Calculated properties

At the r²SCAN level, Ba2B2O5 (Immm) shows a computed minimum direct band gap of 3.47 eV. According to r²SCAN+rVV10, orthorhombic K2InSb (Pbcm, orthorhombic) has a density of states at the Fermi level of 0.063 per eV per atom. According to r²SCAN+rVV10, RbNaCd3S4 (Cm) has a n(Rb 4p) per atom summed over filled states of 6.0, a centre of gravity of the occupied Rb 4p states with respect to the top of the valence band of -10.32 eV, a n(Cd 4d) per atom summed over filled states of 10, a centre of gravity of the occupied Cd 4d states with respect to the top of the valence band of -7.76 eV, a n(S 3p) per atom summed over filled states of 5.3 and a centre of gravity of the occupied S 3p states with respect to the top of the valence band of -1.76 eV. At the r²SCAN+rVV10 level, orthorhombic Ba2ZnN (Pnma, orthorhombic) shows an atomic volume of 28.9 Å³ per atom. At the r²SCAN + spin-orbit coupling level, SrTh(PO4)2 (C2) shows a valence-band spin splitting of 8 meV, a valence-band spin-splitting coefficient α of 0.13 eV Å and a SOC-induced conduction-band spin splitting of 56 meV. According to r²SCAN+rVV10, orthorhombic BaRuSb2 (Cmcm, orthorhombic) has a density of states at the Fermi level of 0.58 per eV per atom. According to r²SCAN, cubic Hf6Pd7Ga16 (Fm-3m, cubic) has a mean net atomic charge of Hf from Bader analysis of 1.31 e, a mean net atomic charge of Pd from Bader analysis of -1.04 e and a mean net atomic charge of Ga from Bader analysis of -0.03 e. According to r²SCAN, hexagonal ScPd2Ga (P63/mmc, hexagonal) has a wavelength of the reflectance dip of 560 nm and a minimum reflectance of the dip of 34 %. At the r²SCAN+rVV10 shifted to the HSE06 gap level, trigonal LaCuSe2 (P3m1, trigonal) shows a computed E_onset − E_g of 0.40 eV, a direct absorption onset at α = 10 μm⁻¹ of 2.75 eV, a direct contribution to the absorption coefficient at 589 nm of 0.00 per μm and an ideal solar cell efficiency for a 0.5 μm thick absorber with direct absorption only of 9.7 %. At the r²SCAN level, monoclinic Hf2TiPd4Sb4 (Pm, monoclinic) shows a n(Hf 5d) per atom summed over filled states of 3.0, an occupied Hf 5d band centre relative to E_F of -2.73 eV, a n(Ti 3d) per atom summed over filled states of 3.0, an occupied Ti 3d band centre relative to E_F of -1.87 eV, a n(Pd 4d) per atom summed over filled states of 9.3 and an occupied Pd 4d band centre relative to E_F of -3.72 eV. At the r²SCAN level, orthorhombic Mn2Co3Ga (Cmmm, orthorhombic) shows a mean net atomic charge of Mn from Bader analysis of 0.49 e, a mean net atomic charge of Co from Bader analysis of -0.38 e and a mean net atomic charge of Ga from Bader analysis of 0.17 e. At the r²SCAN+rVV10 level, rhombohedral NaB6C6N12H30I (R-3, rhombohedral) shows a B_0 of 16 GPa. At the r²SCAN level, monoclinic V2RuPt (C2/m, monoclinic) shows a DOS at E_F with SOC of 0.39 per eV per atom and a cohesive energy including spin-orbit coupling of 5.59 eV per atom. At the r²SCAN+rVV10 level, rhombohedral MgInAs (R-3m, rhombohedral) shows an ε_2^inter(0.5 eV) of 0.03, an ε_2^inter(0.75 eV) of 0.05, an ε_2^inter(1 eV) of 0.87, an ε_2^inter(1.25 eV) of 9.0, an ε_2^inter(1.5 eV) of 12 and an ε_2^inter(2 eV) of 21. According to r²SCAN, orthorhombic MgCu14Si (Amm2, orthorhombic) has a mean net atomic charge of Mg from Bader analysis of 1.59 e, a mean net atomic charge of Cu from Bader analysis of -0.09 e and a mean net atomic charge of Si from Bader analysis of -0.30 e. According to r²SCAN+rVV10, Ba2NiZrS5 (Cmc21) has a mean net atomic charge of Ba from Bader analysis of 1.48 e, a mean net atomic charge of Ni from Bader analysis of 0.75 e, a mean net atomic charge of Zr from Bader analysis of 2.19 e and a mean net atomic charge of S from Bader analysis of -1.18 e. According to r²SCAN, tetragonal LiMg4V3O12 (I-42d, tetragonal) has an electron effective mass of 12.00 m_e. At the r²SCAN+rVV10 level, orthorhombic Y3CTe2 (Immm, orthorhombic) shows a mean net atomic charge of Y from Bader analysis of 1.72 e, a mean net atomic charge of C from Bader analysis of -2.34 e and a mean net atomic charge of Te from Bader analysis of -1.42 e. According to r²SCAN+rVV10, monoclinic Na2SiO2(OH)2·5H2O (P21, monoclinic) has a silicon electric field gradient (V_zz) of -2.82 ×10²¹ V/m² and an EFG asymmetry parameter η at the Si site of 0.44. According to r²SCAN, V3CoIr6 (P21/m) has a mean net atomic charge of V from Bader analysis of 1.29 e, a mean net atomic charge of Co from Bader analysis of 0.32 e and a mean net atomic charge of Ir from Bader analysis of -0.70 e. According to r²SCAN, Na3OI (Pm-3m) has an E_form of -1.43 eV per atom. According to r²SCAN, orthorhombic BaCr2S3 (Cmcm, orthorhombic) has a magnitude of C_Q(Cr) of 8.97 MHz and a highest Cr NQR frequency of 4.65 MHz. According to r²SCAN, tetragonal BaYCo4P4 (P4/mmm, tetragonal) has an Y atomic magnetic moment μ(Y) of 0.05 μ_B and a Co atomic magnetic moment μ(Co) of 0.76 μ_B. According to r²SCAN, orthorhombic LiBa5GaN3F5 (Pnma, orthorhombic) has an E_form of -2.46 eV per atom.